According to GGA-PBEsol, SiZrO<sub>4</sub> in P2<sub>1</sub>/c (under 3 GPa) has an enthalpy relative to the P-4m2 structure of -307.1 meV/atom.